First-principles data

At the r²SCAN + spin-orbit coupling level, holes in Rb2CdO2 in Pbcn (remark: The holes are so heavy that they may hop rather than move in bands, which the calculation assumes) shows a Seebeck coefficient at 900 K and a carrier concentration of 1e+18 cm⁻³ of 870 μV/K, a Seebeck coefficient at 900 K and a carrier concentration of 1e+19 cm⁻³ of 672 μV/K, a Seebeck coefficient at 900 K and a carrier concentration of 1e+20 cm⁻³ of 474 μV/K and a Seebeck coefficient at 900 K and a carrier concentration of 1e+21 cm⁻³ of 276 μV/K. According to HSE06 + spin-orbit coupling, electrons in half-Heusler TiPdSn in F-43m has a Seebeck coefficient at 900 K and a carrier concentration of 1e+18 cm⁻³ of -129 μV/K, a Seebeck coefficient at 900 K and a carrier concentration of 1e+19 cm⁻³ of -373 μV/K, a Seebeck coefficient at 900 K and a carrier concentration of 1e+20 cm⁻³ of -320 μV/K and a Seebeck coefficient at 900 K and a carrier concentration of 1e+21 cm⁻³ of -146 μV/K. According to r²SCAN + spin-orbit coupling, hole-type charge carriers in AuIn5S8 in F-43m, No. 216 (remark: The undoped crystal's own electrons and holes change the coefficient by 10 μV/K or more up to 10²⁰ per cm³ at 300 K, up to 10²⁰ at 600 K and up to 10²¹ at 900 K, and the second set's often at heavier doping and lower temperature too. Those values, of which some even have their sign reversed, hang on the gap, and on giving electrons and holes the same relaxation time. r2SCAN usually makes a gap too narrow. HSE06 gives these bands a gap of 0.56 eV) has a Seebeck coefficient at 900 K and a carrier concentration of 1e+18 cm⁻³ of -79 μV/K, a Seebeck coefficient at 900 K and a carrier concentration of 1e+19 cm⁻³ of -74 μV/K, a Seebeck coefficient at 900 K and a carrier concentration of 1e+20 cm⁻³ of 6 μV/K and a Seebeck coefficient at 900 K and a carrier concentration of 1e+21 cm⁻³ of 187 μV/K. At the HSE06 + spin-orbit coupling level, n-type conduction in boron nitride in P-6m2, No. 187 shows a Seebeck coefficient at 900 K and a carrier concentration of 1e+18 cm⁻³ of -797 μV/K, a Seebeck coefficient at 900 K and a carrier concentration of 1e+19 cm⁻³ of -599 μV/K, a Seebeck coefficient at 900 K and a carrier concentration of 1e+20 cm⁻³ of -401 μV/K and a Seebeck coefficient at 900 K and a carrier concentration of 1e+21 cm⁻³ of -211 μV/K. At the HSE06 + spin-orbit coupling level, electrons in Ge3SiO8 in P3221 shows a Seebeck coefficient at 900 K and a carrier concentration of 1e+18 cm⁻³ of -537 μV/K, a Seebeck coefficient at 900 K and a carrier concentration of 1e+19 cm⁻³ of -341 μV/K and a Seebeck coefficient at 900 K and a carrier concentration of 1e+20 cm⁻³ of -159 μV/K. At the r²SCAN + spin-orbit coupling level, electrons in AuAsS in Pca21 (remark: The undoped crystal's own electrons and holes change the coefficient by 10 μV/K or more up to 10¹⁸ per cm³ at 600 K and up to 10¹⁹ at 900 K, and the second set's often at heavier doping and lower temperature too. Those values hang on the gap, and on giving electrons and holes the same relaxation time. r2SCAN usually makes a gap too narrow. HSE06 gives these bands a gap of 0.84 eV) shows a Seebeck coefficient at 900 K and a carrier concentration of 1e+18 cm⁻³ of -36 μV/K, a Seebeck coefficient at 900 K and a carrier concentration of 1e+19 cm⁻³ of -251 μV/K, a Seebeck coefficient at 900 K and a carrier concentration of 1e+20 cm⁻³ of -239 μV/K and a Seebeck coefficient at 900 K and a carrier concentration of 1e+21 cm⁻³ of -109 μV/K. According to r²SCAN + spin-orbit coupling, n-type conduction in Cu3TaTe2Se2 in Cmm2, No. 35 (remark: The undoped crystal's own electrons and holes change the coefficient by 10 μV/K or more up to 10¹⁸ per cm³ at 900 K, and the second set's often at heavier doping and lower temperature too. Those values hang on the gap, and on giving electrons and holes the same relaxation time. r2SCAN usually makes a gap too narrow. HSE06 gives these bands a gap of 1.73 eV) has a Seebeck coefficient at 900 K and a carrier concentration of 1e+18 cm⁻³ of -722 μV/K, a Seebeck coefficient at 900 K and a carrier concentration of 1e+19 cm⁻³ of -536 μV/K, a Seebeck coefficient at 900 K and a carrier concentration of 1e+20 cm⁻³ of -339 μV/K and a Seebeck coefficient at 900 K and a carrier concentration of 1e+21 cm⁻³ of -147 μV/K. At the r²SCAN + spin-orbit coupling level, hole-type charge carriers in PbBi6O4(PO4)4 in P-1, No. 2 shows a Seebeck coefficient at 900 K and a carrier concentration of 1e+18 cm⁻³ of 785 μV/K, a Seebeck coefficient at 900 K and a carrier concentration of 1e+19 cm⁻³ of 587 μV/K, a Seebeck coefficient at 900 K and a carrier concentration of 1e+20 cm⁻³ of 389 μV/K and a Seebeck coefficient at 900 K and a carrier concentration of 1e+21 cm⁻³ of 194 μV/K. At the r²SCAN + spin-orbit coupling level, electrons in Nb2MoO8 in P1 shows a Seebeck coefficient at 900 K and a carrier concentration of 1e+18 cm⁻³ of -725 μV/K, a Seebeck coefficient at 900 K and a carrier concentration of 1e+19 cm⁻³ of -527 μV/K, a Seebeck coefficient at 900 K and a carrier concentration of 1e+20 cm⁻³ of -334 μV/K and a Seebeck coefficient at 900 K and a carrier concentration of 1e+21 cm⁻³ of -178 μV/K. At the HSE06 + spin-orbit coupling level, hole-type charge carriers in ZnSbF7 in Imma, No. 74 shows a Seebeck coefficient at 900 K and a carrier concentration of 1e+18 cm⁻³ of 735 μV/K, a Seebeck coefficient at 900 K and a carrier concentration of 1e+19 cm⁻³ of 537 μV/K, a Seebeck coefficient at 900 K and a carrier concentration of 1e+20 cm⁻³ of 339 μV/K and a Seebeck coefficient at 900 K and a carrier concentration of 1e+21 cm⁻³ of 147 μV/K. At the r²SCAN + spin-orbit coupling level, hole-type charge carriers in Bi3O3S in R-3, No. 148 (remark: The undoped crystal's own electrons and holes change the coefficient by 10 μV/K or more up to 10²¹ per cm³ at 300 K, up to 10²¹ at 600 K and up to 10²¹ at 900 K, and the second set's often at heavier doping and lower temperature too. Those values hang on the overlap, and on giving electrons and holes the same relaxation time. r2SCAN can close a real gap. HSE06 gives these bands no gap) shows a Seebeck coefficient at 900 K and a carrier concentration of 1e+18 cm⁻³ of 6 μV/K, a Seebeck coefficient at 900 K and a carrier concentration of 1e+19 cm⁻³ of 6 μV/K, a Seebeck coefficient at 900 K and a carrier concentration of 1e+20 cm⁻³ of 7 μV/K and a Seebeck coefficient at 900 K and a carrier concentration of 1e+21 cm⁻³ of 9 μV/K. At the r²SCAN + spin-orbit coupling level, n-type conduction in Cu2MgSiTeSe3 in Cm, No. 8 shows a Seebeck coefficient at 900 K and a carrier concentration of 1e+18 cm⁻³ of -461 μV/K, a Seebeck coefficient at 900 K and a carrier concentration of 1e+19 cm⁻³ of -277 μV/K and a Seebeck coefficient at 900 K and a carrier concentration of 1e+20 cm⁻³ of -153 μV/K. According to HSE06 + spin-orbit coupling, hole-type charge carriers in indium monotelluride in R-3m, No. 166 has a Seebeck coefficient at 900 K and a carrier concentration of 1e+18 cm⁻³ of 443 μV/K, a Seebeck coefficient at 900 K and a carrier concentration of 1e+19 cm⁻³ of 315 μV/K and a Seebeck coefficient at 900 K and a carrier concentration of 1e+20 cm⁻³ of 143 μV/K. According to HSE06 + spin-orbit coupling, hole-type charge carriers in AuAsO4 in C2/c, No. 15 has a Seebeck coefficient at 900 K and a carrier concentration of 1e+18 cm⁻³ of 824 μV/K, a Seebeck coefficient at 900 K and a carrier concentration of 1e+19 cm⁻³ of 626 μV/K, a Seebeck coefficient at 900 K and a carrier concentration of 1e+20 cm⁻³ of 427 μV/K and a Seebeck coefficient at 900 K and a carrier concentration of 1e+21 cm⁻³ of 229 μV/K. At the HSE06 + spin-orbit coupling level, n-type conduction in CdInPS in R3m, No. 160 shows a Seebeck coefficient at 900 K and a carrier concentration of 1e+18 cm⁻³ of -376 μV/K, a Seebeck coefficient at 900 K and a carrier concentration of 1e+19 cm⁻³ of -191 μV/K and a Seebeck coefficient at 900 K and a carrier concentration of 1e+20 cm⁻³ of -67 μV/K. At the r²SCAN + spin-orbit coupling level, hole-type charge carriers in KSn2Cl5 in I4/mcm, No. 140 shows a Seebeck coefficient at 900 K and a carrier concentration of 1e+18 cm⁻³ of 753 μV/K, a Seebeck coefficient at 900 K and a carrier concentration of 1e+19 cm⁻³ of 555 μV/K, a Seebeck coefficient at 900 K and a carrier concentration of 1e+20 cm⁻³ of 356 μV/K and a Seebeck coefficient at 900 K and a carrier concentration of 1e+21 cm⁻³ of 159 μV/K. According to HSE06 + spin-orbit coupling, holes in ScInTe3 in Cmc21 has a Seebeck coefficient at 900 K and a carrier concentration of 1e+18 cm⁻³ of 407 μV/K, a Seebeck coefficient at 900 K and a carrier concentration of 1e+19 cm⁻³ of 358 μV/K and a Seebeck coefficient at 900 K and a carrier concentration of 1e+20 cm⁻³ of 187 μV/K. At the HSE06 + spin-orbit coupling level, hole-type charge carriers in germanium diarsenide in Pbam, No. 55 shows a Seebeck coefficient at 900 K and a carrier concentration of 1e+18 cm⁻³ of 653 μV/K, a Seebeck coefficient at 900 K and a carrier concentration of 1e+19 cm⁻³ of 462 μV/K, a Seebeck coefficient at 900 K and a carrier concentration of 1e+20 cm⁻³ of 266 μV/K and a Seebeck coefficient at 900 K and a carrier concentration of 1e+21 cm⁻³ of 80 μV/K. According to r²SCAN + spin-orbit coupling, hole-type charge carriers in TiSn4O10 in P-1, No. 2 has a Seebeck coefficient at 900 K and a carrier concentration of 1e+18 cm⁻³ of 697 μV/K, a Seebeck coefficient at 900 K and a carrier concentration of 1e+19 cm⁻³ of 499 μV/K, a Seebeck coefficient at 900 K and a carrier concentration of 1e+20 cm⁻³ of 304 μV/K and a Seebeck coefficient at 900 K and a carrier concentration of 1e+21 cm⁻³ of 128 μV/K. According to HSE06 + spin-orbit coupling, hole-type charge carriers in trigonal K1.5Na0.5SeO4 (remark: The holes are so heavy that they may hop rather than move in bands, which the calculation assumes) has a Seebeck coefficient at 900 K and a carrier concentration of 1e+18 cm⁻³ of 902 μV/K, a Seebeck coefficient at 900 K and a carrier concentration of 1e+19 cm⁻³ of 703 μV/K, a Seebeck coefficient at 900 K and a carrier concentration of 1e+20 cm⁻³ of 505 μV/K and a Seebeck coefficient at 900 K and a carrier concentration of 1e+21 cm⁻³ of 306 μV/K. At the r²SCAN + spin-orbit coupling level, n-type conduction in ZnZrNb2O8 in P2, No. 3 shows a Seebeck coefficient at 900 K and a carrier concentration of 1e+18 cm⁻³ of -841 μV/K, a Seebeck coefficient at 900 K and a carrier concentration of 1e+19 cm⁻³ of -643 μV/K, a Seebeck coefficient at 900 K and a carrier concentration of 1e+20 cm⁻³ of -445 μV/K and a Seebeck coefficient at 900 K and a carrier concentration of 1e+21 cm⁻³ of -250 μV/K. At the HSE06 + spin-orbit coupling level, hole-type charge carriers in ordered CuGa0.5Al0.5Te2 in I-42m, No. 121 shows a Seebeck coefficient at 900 K and a carrier concentration of 1e+18 cm⁻³ of 532 μV/K, a Seebeck coefficient at 900 K and a carrier concentration of 1e+19 cm⁻³ of 404 μV/K, a Seebeck coefficient at 900 K and a carrier concentration of 1e+20 cm⁻³ of 220 μV/K and a Seebeck coefficient at 900 K and a carrier concentration of 1e+21 cm⁻³ of 93 μV/K. At the r²SCAN + spin-orbit coupling level, hole-type charge carriers in AgZn2GaO4 in I-42m, No. 121 (remark: The undoped crystal's own electrons and holes change the coefficient by 10 μV/K or more up to 10¹⁹ per cm³ at 600 K and up to 10²⁰ at 900 K, and the second set's often at heavier doping and lower temperature too. Those values, of which some even have their sign reversed, hang on the gap, and on giving electrons and holes the same relaxation time. r2SCAN usually makes a gap too narrow. HSE06 gives these bands a gap of 1.60 eV) shows a Seebeck coefficient at 900 K and a carrier concentration of 1e+18 cm⁻³ of -202 μV/K, a Seebeck coefficient at 900 K and a carrier concentration of 1e+19 cm⁻³ of -190 μV/K, a Seebeck coefficient at 900 K and a carrier concentration of 1e+20 cm⁻³ of 246 μV/K and a Seebeck coefficient at 900 K and a carrier concentration of 1e+21 cm⁻³ of 257 μV/K. At the HSE06 + spin-orbit coupling level, hole-type charge carriers in strontium metaborate in P21/c, No. 14 (remark: The holes are so heavy that they may hop rather than move in bands, which the calculation assumes) shows a Seebeck coefficient at 900 K and a carrier concentration of 1e+18 cm⁻³ of 865 μV/K, a Seebeck coefficient at 900 K and a carrier concentration of 1e+19 cm⁻³ of 666 μV/K, a Seebeck coefficient at 900 K and a carrier concentration of 1e+20 cm⁻³ of 468 μV/K and a Seebeck coefficient at 900 K and a carrier concentration of 1e+21 cm⁻³ of 269 μV/K. At the HSE06 + spin-orbit coupling level, n-type conduction in ZnPtTeO6 in P-31c, No. 163 shows a Seebeck coefficient at 900 K and a carrier concentration of 1e+18 cm⁻³ of -533 μV/K, a Seebeck coefficient at 900 K and a carrier concentration of 1e+19 cm⁻³ of -337 μV/K, a Seebeck coefficient at 900 K and a carrier concentration of 1e+20 cm⁻³ of -169 μV/K and a Seebeck coefficient at 900 K and a carrier concentration of 1e+21 cm⁻³ of -93 μV/K. According to HSE06 + spin-orbit coupling, hole-type charge carriers in YAgSn in P63mc, No. 186 has a Seebeck coefficient at 900 K and a carrier concentration of 1e+18 cm⁻³ of -28 μV/K, a Seebeck coefficient at 900 K and a carrier concentration of 1e+19 cm⁻³ of -28 μV/K, a Seebeck coefficient at 900 K and a carrier concentration of 1e+20 cm⁻³ of -25 μV/K and a Seebeck coefficient at 900 K and a carrier concentration of 1e+21 cm⁻³ of 27 μV/K. At the r²SCAN + spin-orbit coupling level, hole-type charge carriers in zinc phosphorus triselenide in R-3, No. 148 shows a Seebeck coefficient at 900 K and a carrier concentration of 1e+18 cm⁻³ of 706 μV/K, a Seebeck coefficient at 900 K and a carrier concentration of 1e+19 cm⁻³ of 508 μV/K, a Seebeck coefficient at 900 K and a carrier concentration of 1e+20 cm⁻³ of 310 μV/K and a Seebeck coefficient at 900 K and a carrier concentration of 1e+21 cm⁻³ of 124 μV/K. According to HSE06 + spin-orbit coupling, holes in HfS3 in P21/m has a Seebeck coefficient at 900 K and a carrier concentration of 1e+18 cm⁻³ of 742 μV/K, a Seebeck coefficient at 900 K and a carrier concentration of 1e+19 cm⁻³ of 544 μV/K, a Seebeck coefficient at 900 K and a carrier concentration of 1e+20 cm⁻³ of 347 μV/K and a Seebeck coefficient at 900 K and a carrier concentration of 1e+21 cm⁻³ of 163 μV/K. At the r²SCAN + spin-orbit coupling level, n-type conduction in ordered In0.5Al0.5P in P-4m2, No. 115 shows a Seebeck coefficient at 900 K and a carrier concentration of 1e+18 cm⁻³ of -661 μV/K, a Seebeck coefficient at 900 K and a carrier concentration of 1e+19 cm⁻³ of -464 μV/K, a Seebeck coefficient at 900 K and a carrier concentration of 1e+20 cm⁻³ of -273 μV/K and a Seebeck coefficient at 900 K and a carrier concentration of 1e+21 cm⁻³ of -119 μV/K. At the HSE06 + spin-orbit coupling level, n-type conduction in lanthanum oxyselenide in P-3m1, No. 164 shows a Seebeck coefficient at 900 K and a carrier concentration of 1e+18 cm⁻³ of -703 μV/K, a Seebeck coefficient at 900 K and a carrier concentration of 1e+19 cm⁻³ of -505 μV/K, a Seebeck coefficient at 900 K and a carrier concentration of 1e+20 cm⁻³ of -312 μV/K and a Seebeck coefficient at 900 K and a carrier concentration of 1e+21 cm⁻³ of -148 μV/K. At the r²SCAN + spin-orbit coupling level, electrons in CaSnTeO6 in P-31c shows a Seebeck coefficient at 900 K and a carrier concentration of 1e+18 cm⁻³ of -533 μV/K, a Seebeck coefficient at 900 K and a carrier concentration of 1e+19 cm⁻³ of -337 μV/K and a Seebeck coefficient at 900 K and a carrier concentration of 1e+20 cm⁻³ of -157 μV/K. According to HSE06 + spin-orbit coupling, holes in BaCuScTeSe2 in Cmcm has a Seebeck coefficient at 900 K and a carrier concentration of 1e+18 cm⁻³ of 531 μV/K, a Seebeck coefficient at 900 K and a carrier concentration of 1e+19 cm⁻³ of 368 μV/K, a Seebeck coefficient at 900 K and a carrier concentration of 1e+20 cm⁻³ of 186 μV/K and a Seebeck coefficient at 900 K and a carrier concentration of 1e+21 cm⁻³ of 67 μV/K.